Computed values

Al-site Pb (Pb_Al) (6-fold site) in monoclinic Y3Ag2Al7 [C2/m] (1-in-21 replacement) was studied in PBEsol, where its substitution energy equals 1.07 eV. Within r2SCAN+SOC, monoclinic LaGa3(001) surface [C2/m] (t_film = 13.9 Å) is found to have a work function of 3.89 eV. Sc-site Cd (Cd_Sc) (site 2 of 2) in tetragonal Sc3ZrGa12 [P4/mmm] (1-in-6 replacement) was studied in BEEF-vdW (remark: doubtful: it includes the strain energy of another functional's geometry), where its substitution energy equals 2.81 eV. hexagonal Ti2GaN [P63/mmc] was studied in r2SCAN, where its lattice constant a equals 2.997 Å and its lattice constant c equals 13.25 Å. As measured, Ti2GaN (P63/mmc) has a = 3.004 Å (hexagonal).